First-principles data

- uncoated wurtzite-phase ZnO (10-10), ordered monolayer of the carboxylic acid C11H5F17O2 (R-COOH → RCOO* + H*, R = 1H,1H,2H,2H-perfluorodecyl, H* on a surface anion), surface density 1.99 molecules per nm², 1 in each cell: rev-vdW-DF2 number of gauche defects in the chains 0 per cell, average number of molecule–surface bonds 2 per molecule, mean O_ads–Zn_surf bond length 2.01 Å